formula  space group  system  functional  remark  density of states within about 0.4 eV of the Fermi level [states/eV per atom]
D022 VAl3  I4/mmm  Sn substituting for Al (site 2 of 2), 1 in 27  PBEsol  doubtful: the average over energy may be far from the value at the Fermi level itself, and can even change the other way  0.330